W [Im3̄m], ordered S-for-W substitution (1 per 16 W sites), electrically neutral P4mm cell of W₁₅S, tensile test along [100], fully relaxed apart from the imposed strain by DFT-r2SCAN (remark: the cell distorts with no load, and only one orientation of that was followed) → [010] lateral strain at a longitudinal tensile strain of 1% -0.3 %, [010] lateral strain at a longitudinal tensile strain of 2.5% -0.7 %, [010] lateral strain at a longitudinal tensile strain of 5% -1.3 %, [010] lateral strain at a longitudinal tensile strain of 7.5% -1.9 %, [010] lateral strain at a longitudinal tensile strain of 8.8% -2.3 %, [010] lateral strain at a longitudinal tensile strain of 10% -2.6 %
Al₃Ru₂ [I4/mmm], Os₂Al₃-type crystal, [110] tensile test, cell otherwise free to relax by DFT-r2SCAN (remark: past the first instability in r2SCAN) → [001] lateral strain at a longitudinal tensile strain of 10% -2.0 %, [001] lateral strain at a longitudinal tensile strain of 12.5% -2.2 %, [001] lateral strain at a longitudinal tensile strain of 15% -2.4 %, [001] lateral strain at a longitudinal tensile strain of 17.5% -2.5 %, [001] lateral strain at a longitudinal tensile strain of 20% -2.5 %, [001] lateral strain at a longitudinal tensile strain of 22.5% -2.7 %
Ag [Fm3̄m], under uniaxial tension along [100], all other stress components relaxed by DFT-r2SCAN → transverse strain perpendicular to the loading direction and to [010] at 1% tensile strain -0.4 %, transverse strain perpendicular to the loading direction and to [010] at 2.5% tensile strain -1.0 %, transverse strain perpendicular to the loading direction and to [010] at 5% tensile strain -1.9 %, transverse strain perpendicular to the loading direction and to [010] at 7.5% tensile strain -2.7 %, transverse strain perpendicular to the loading direction and to [010] at 10% tensile strain -3.3 %
KO₃Ta [Pm3̄m], cubic perovskite phase, loaded in tension along [100] under uniaxial-stress conditions by DFT-r2SCAN (remark: past the first instability in r2SCAN) → [010] lateral strain at a longitudinal tensile strain of 1% -0.1 %, [010] lateral strain at a longitudinal tensile strain of 2.5% -0.4 %, [010] lateral strain at a longitudinal tensile strain of 5% -0.7 %, [010] lateral strain at a longitudinal tensile strain of 7.5% -1.0 %, [010] lateral strain at a longitudinal tensile strain of 10% -1.3 %, [010] lateral strain at a longitudinal tensile strain of 12.5% -1.5 %
NiSi₂ [Fm3̄m], fluorite lattice, pulled along [110], free to deform laterally and in shear by DFT-r2SCAN (remark: past the first instability in r2SCAN) → [001] lateral strain at a longitudinal tensile strain of 17.5% -6.3 %, [001] lateral strain at a longitudinal tensile strain of 20% -6.4 %, [001] lateral strain at a longitudinal tensile strain of 22.5% -6.1 %, [001] lateral strain at a longitudinal tensile strain of 25% -5.1 %, [001] lateral strain at a longitudinal tensile strain of 27.5% -0.5 %
Mo [Im3̄m], ordered Cu-for-Mo substitution (1 per 16 Mo sites), charge-neutral Mo₁₅Cu cell with Pm-3m symmetry, uniaxial tensile loading along [100], all other stress components relaxed to zero by DFT-r2SCAN → transverse strain perpendicular to the loading direction and to [010] at 12.5% tensile strain -3.7 %, transverse strain perpendicular to the loading direction and to [010] at 13.8% tensile strain -4.2 %, transverse strain perpendicular to the loading direction and to [010] at 15% tensile strain -4.7 %
HfSi₂ [Cmcm], C49 (axes c < a < b), relaxed uniaxial tension in the [100] direction by DFT-r2SCAN (remark: past the first instability in r2SCAN) → [010] lateral strain at a longitudinal tensile strain of 12.5% -3.2 %, [010] lateral strain at a longitudinal tensile strain of 15% -3.8 %, [010] lateral strain at a longitudinal tensile strain of 17.5% -4.6 %, [010] lateral strain at a longitudinal tensile strain of 20% -5.6 %, [010] lateral strain at a longitudinal tensile strain of 22.5% -7.1 %, [010] lateral strain at a longitudinal tensile strain of 23.8% -8.1 %